We ran r2SCAN + spin-orbit coupling on BaAuSbTe₃ [P2₁/m, No. 11] and found that its valence-band spin splitting is 0.00 meV, its valence-band spin-splitting coefficient α is 0.00 eV Å, its spin splitting of the conduction band is 0.00 meV and its linear spin-splitting coefficient of the conduction band is 0.00 eV Å.

We ran DFT-r2SCAN on Ba3Mg4Ga4 [Immm] and found that its formation energy per atom is -0.3 eV atom⁻¹.

We ran DFT-r2SCAN on IrPtGa₂ [P4/mmm, No. 123] and found that its ε2^inter(0.5 eV) is 26, its ε2^inter(0.75 eV) is 21, its ε2^inter(1 eV) is 14, its ε2^inter(1.25 eV) is 14, its ε2^inter(1.5 eV) is 13 and its ε2^inter(2 eV) is 11.

When Ca₂Ni₃Ge₂ [Pmma, No. 51] is calculated with DFT-r2SCAN, the lightness (L*) is 77, the a* coordinate in CIELAB color space is 3, the b* value is 1 and the chroma in the CIE L*a*b* colour space is 3.

We ran DFT-r2SCAN on TiFeNiZn [F-43m] and found that its wavelength at the reflectance minimum is 670 nm and its reflectance at the local minimum of the reflection spectrum is 49 %.

When Fe₂Ge [P6̄2m, No. 189] is calculated with DFT-r2SCAN, the spectral extent of optical hyperbolicity is 0.00 eV and the interband ε2 averaged over 800–2500 nm is 45.

When Fe11Ge5 [P4/mmm] is calculated with DFT-r2SCAN, the V/N is 13 Å^3/atom.

We ran r2SCAN + spin-orbit coupling on Hf(SeO3)2 [P21/c] and found that its valence-band spin splitting is 0.00 meV, its valence-band spin-splitting coefficient α is 0.00 eV Å, its spin splitting of the conduction band is 0.00 meV and its linear spin-splitting coefficient of the conduction band is 0.00 eV Å.